First-principles data

CCSD(T)//ωB97X-D3(BJ) run on gas-phase dissociative ionization e⁻ + CHF=CH → CHF + CH⁺ + 2 e⁻, parent molecule: 2-fluorovinyl radical (remark: not checked against measurements) finished: thermochemical threshold energy at 0 K = 16.86 eV
PBEsol (partly with r2SCAN force constants) + T-matrix and Boltzmann transport run on zinc-blende BP (space group F-43m), interstitial Al, charge +3, no free-carrier scattering, 1e20 defects/cm³ (remark: the same calculation in r2SCAN missed its lab check on dopants that give free carriers; from a small supercell, whose images affect the defect strongly) finished: mean phonon-defect scattering rate from the force-constant change alone (1.5 THz) = 0.019 ns⁻¹, mean phonon-defect scattering rate from the force-constant change alone (2 THz) = 0.061 ns⁻¹, mean phonon-defect scattering rate from the force-constant change alone (3 THz) = 0.34 ns⁻¹, mean phonon-defect scattering rate from the force-constant change alone (4 THz) = 1.3 ns⁻¹, mean phonon-defect scattering rate from the force-constant change alone (6 THz) = 14 ns⁻¹, mean phonon-defect scattering rate from the force-constant change alone (8 THz) = 76 ns⁻¹
HSE06-D3//r2SCAN+rVV10 run on Ta(OEt)5 adsorbed on hydroxylated α-Al2O3(0001), with 15.3 bridging OH per nm², coverage 0.73 per nm², intact (remark: not checked against measurements; counts from the monomer, though the vapour can be largely dimers) finished: adsorption energy (negative if bound) = -2.17 eV
DFT-r2SCAN run on amorphous In-Ga-Zn oxide (In:Ga:Zn = 2:1:2), O atom (neighbours Ga at 1.88 Å (which has 3 O), Ga at 1.88 Å (5 O), Zn at 2.32 Å (5 O), In at 2.51 Å (5 O); 3.17 Å from the defect) at an O vacancy (charge +1; the missing O was bonded to 1 In and 2 Ga; nearest metals Ga at 1.6 Å, Ga at 2.0 Å, In at 2.5 Å, Zn at 3.4 Å and Zn at 3.5 Å) (remark: a learned potential made the glass; the structure isn't a minimum in HSE06; it may ionize in a larger cell; this form is never the stable one in HSE06) finished: net s spin on the atom (in its PAW sphere) = 0.004 electrons, net p spin on the atom (in its PAW sphere) = 0.050 electrons
transition-state theory on r2SCAN+rVV10 run on a-SiO2 (4.1 OH/nm²), reaction O-[C5H13O2Si]* + Hf(NMe2)4 → O-Hf(NMe2)3* + [C5H13O2Si]NMe2 (Hf(NMe2)4 = tetrakis(dimethylamido)hafnium) at a full inhibitor layer of trimethoxy(propyl)silane (bound by Si(nPr)(OMe)3 + H* → SiC5H13O2* + CH4O; 2.8 per nm²), 1.45 nm² supercell, gas pressure 10 Pa (remark: not checked against measurements; one patch of a glass that a learned potential made; the slab has a lower form; with estimated vibrations) finished: log10 of the prefactor of the reaction from the adsorbed state in s⁻¹ (250 °C) = 9.9, log10 of the rate constant of the reaction from the adsorbed state in s⁻¹ (250 °C) = -15.7
ωB97X-D3(BJ) run on gaseous TeO2Br, name: bromodioxotellurium finished: Te-O distance (center to ligand) = 1.792 Å, Te-Br distance = 2.466 Å, smallest Br-Te-O angle = 104 degrees, largest Br-Te-O angle = 105 degrees, O-Te-O angle = 115 degrees
rev-vdW-DF2 run on an adlayer of CN on Ni/Si-terminated NiSi(010) (axes b < a < c), 1.16 nm² cell (remark: not checked against measurements; lies above a mixture of thinner and denser layers in rev-vdW-DF2) finished: mean formation energy per adsorbate (8.7 per nm², against CH4(g), NH3(g) and H2(g)) = 2.60 eV, mean formation energy per adsorbate (10.4 per nm², against CH4(g), NH3(g) and H2(g)) = 2.91 eV
DFT-r2SCAN run on oxygen interstitial in low-density a-InGaZnO4 with a density of 4.75 g cm⁻³, at a site where it rests at charge 0 as a peroxide ion, with O bonded to Ga at 1.84 Å, and O bonded to Zn at 1.90 Å, In at 2.18 Å (remark: a learned potential made the glass; not checked against measurements, and a related check on crystals missed; a single hole may be bound too weakly; one site in one model) finished: transition level below conduction band (0/-1) = 0.67 eV, transition level below conduction band (-1/-2) = 1.00 eV, transition level above valence band (0/-1) = 0.81 eV, transition level above valence band (-1/-2) = 0.48 eV
ωB97X-D3(BJ) run on gaseous PbS2⁺, doublet, cation of: lead disulfide finished: shortest Pb-S distance (center to ligand) = 2.186 Å, longest Pb-S distance (center to ligand) = 2.336 Å, S-Pb-S angle = 180 degrees
r2SCAN with a full core hole run on amorphous InGaZnO_x (In/Ga/Zn molar ratio 1/3/2), O atom (neighbours Ga at 1.88 Å (which has 5 O), In at 2.10 Å (5 O), In at 2.18 Å (6 O)), melt-quench model no. 3, without defects, 1 eV smearing, energy calibration from the experimental ZnO peak position (remark: not checked against measurements; a learned potential made the glass) finished: peak cross-section of the O K-edge absorption (1st of 3 peaks) = 0.94 Mb, peak cross-section of the O K-edge absorption (2nd of 3 peaks) = 0.75 Mb, peak cross-section of the O K-edge absorption (3rd of 3 peaks) = 0.81 Mb
LAK on r2SCAN geometries run on amorphous In-Ga-Zn oxide (In:Ga:Zn = 2:1:1), In atom (bonded to 5 O; to 6 O without the defect; 2.68 Å from the defect) at an O vacancy (charge +2; the missing O was bonded to 1 In, 2 Ga and 1 Zn; nearest metals Ga at 2.1 Å, Ga at 2.2 Å, In at 2.7 Å, Ga at 3.0 Å and Zn at 3.1 Å) (remark: such values missed their lab check, which had only other elements; a learned potential made the glass; includes a lasting rearrangement of the glass) finished: quadrupole coupling C_Q of ¹¹⁵In = 263 MHz
RPBE//rev-vdW-DF2 run on *Al(Me-amd)Cl → *AlCl + *Me-amd on CoAl(110) (Al/Co termination), Me-amd: N,N'-dimethylacetamidinate (remark: this method puts whole depositions too far uphill) finished: reaction energy (each species adsorbed separately) = 0.30 eV
ωB97M-V/C-PCM//B3LYP-D4 run on the aqueous cleavage of the Si-O bond of Si(CH3)2(OH)-OSi(OH)3 (a cluster model of a low-k organosilicate) by H3PO4, 3 further explicit waters, etchant at 1 mol/L, direct path with no adduct (remark: this method missed its lab check) finished: Gibbs energy barrier at 25 °C (largest rise from the reactants or any minimum reached first) = 95.6 kJ/mol, log10 of the Eyring rate per bond in s⁻¹ (25 °C, 1 mol/L of etchant) = -3.9
r2SCAN-D4//ωB97X-D3(BJ) run on gas-phase dissociative electron attachment e⁻ + B(OEt)3 → B(OEt)2 + OEt⁻ (remark: not checked against measurements) finished: thermochemical threshold energy at 0 K = 3.89 eV
DFT-HSE06 run on rutile germanium oxide, As_O defect finished: distance from the As atom to its nearest neighbour, Ge (charge 0) = 2.18 Å, displacement of the As atom from the lattice site (charge 0) = 0.41 Å, distance from the As atom to its nearest neighbour, Ge (charge -1) = 2.18 Å, displacement of the As atom from the lattice site (charge -1) = 0.65 Å
PBEsol + non-self-consistent spin-orbit coupling on rescaled r2SCAN geometries run on cubic elemental silver (space group Fm-3m) (remark: not checked against measurements) finished: bulk ballistic conductance per area at 300 K (along [1-10]) = 0.925 ×10¹⁵ S/m²
rev-vdW-DF2 run on the reaction CH2CNCH2* → CH2CNCH* + H* on Al-terminated RuAl(100) (remark: this method missed its lab check; the barrier may be too low, as DFT didn't follow the whole path) finished: activation barrier from the adsorbed reactant = 1.79 eV
DFT-HSE06 run on β-trisilicon tetranitride, P_Si–H_i pair, net magnetization 0 μB (q = +2), 1 μB (q = +1), metastable geometry for q = +2 (remark: a lower electronic state was found; it has rearranged away from the named sites; one charge is never the lowest (negative U); the pair isn't bound at some charges; one vibration describes it poorly; from an extrapolated curve; such values missed their lab check) finished: Huang Rhys factor (charge +1, from the geometry of charge +2) = 40
harmonic transition-state theory on rev-vdW-DF2 run on the reaction Ti(NH2)Cl* → Ti(NH)Cl* + H* on N/Ti-terminated TiN(100) (remark: this method missed its lab check on barriers; the barrier may be too low, as DFT didn't follow the whole path) finished: log10 of the forward rate constant in s⁻¹ (200 °C) = 5.7, log10 of the forward rate constant in s⁻¹ (300 °C) = 7.0, log10 of the forward rate constant in s⁻¹ (400 °C) = 7.9, log10 of the backward rate constant in s⁻¹ (300 °C, per site at unit coverages) = 11.3
DFT-HSE06 run on O vacancy with added F near the interface of HfO2/SiO2 on Si0.75Ge0.25(001) strained to Si, 0.1 Å deep in amorphous SiO2, taking interface 1, its contact with the top (001) face of Si0.75Ge0.25, as the origin (remark: one site in one model; not checked against measurements) finished: binding energy (positive if bound) relative to a free F atom (charge 0 before and after) = 3.75 eV, binding energy (positive if bound) relative to a free F atom (charge -1 before and after) = 6.23 eV, binding energy (positive if bound) relative to a free F atom (Fermi level at the VBM of Si0.75Ge0.25) = 4.46 eV, binding energy (positive if bound) relative to a free F atom (Fermi level at mid-gap of Si0.75Ge0.25) = 4.00 eV, binding energy (positive if bound) relative to a free F atom (Fermi level at the CBM of Si0.75Ge0.25) = 4.32 eV
transition-state theory on r2SCAN+rVV10 run on a-HfO2 (6.7 OH/nm²), reaction O-H* + HfCp2Cl2 → O-Hf(C5H5)Cl2* + CpH (HfCp2Cl2 = dichlorobis(cyclopentadienyl)hafnium) at a full inhibitor layer of bis(dimethylamino)dimethylsilane (bound by SiMe2(NMe2)2 + H* → SiC4H12N* + C2H7N; 1.7 per nm²), 1.19 nm² supercell, gas pressure 10 Pa (remark: not checked against measurements; from a constrained structure, not a true saddle; includes a rearrangement of the surface; one patch of a glass that a learned potential made; with estimated vibrations) finished: log10 of the net rate per site in s⁻¹, ignoring competing reactions (150 °C) = -24.6, log10 of the net rate per site in s⁻¹, ignoring competing reactions (250 °C) = -20.4, log10 of the net rate per site in s⁻¹, ignoring competing reactions (350 °C) = -17.4
r2SCAN on HSE06 geometries run on beta-carborundum, O_C defect, 3C polytype, charge +1, spin 1/2, about Td symmetry, nucleus: Si with 4 C at 1.87 to 1.89 Å, 3.09 Å from the atom with the most spin, mean of 12 alike (remark: the cell is far too small for this state) finished: net spin on the atom (in its Voronoi cell) = 0.010 electrons
DFT-r2SCAN run on elemental silicon (space group Fd-3m), ordered alloy with antimony at a site fraction x = 1/16 on the silicon sublattice, Si15Sb (F-43m), uncharged cell, pure shear stress on (111) along [11-2], other stresses zero finished: true shear stress (at 21% shear strain) = 6.29 GPa, true shear stress (at 24.5% shear strain) = 7.14 GPa, true shear stress (at 28% shear strain) = 7.63 GPa, true shear stress (at 31.5% shear strain) = 7.99 GPa, true shear stress (at 35% shear strain) = 8.06 GPa, true shear stress (at 38.5% shear strain) = 8.09 GPa
r2SCAN+SOC + Boltzmann transport with a constant mean free path run on hexagonal ZrPtGa (space group P-62m), geometry optimized at the r²SCAN level (remark: the same calculation in r2SCAN missed its lab check; so anisotropic that a polycrystal's value can lie far from the mean; numerically unsure, as it hardly conducts in one direction) finished: apparent carrier density from the size of the mean Hall coefficient at 295 K = 1.56 ×10²² cm⁻³